| crystal | space group | case | method | surface energy [J/m²] |
|---|---|---|---|---|
| TaW3Mo8(001) slab | Immm | film 14.2 angstroms in thickness | r2SCAN+SOC | 3.60 |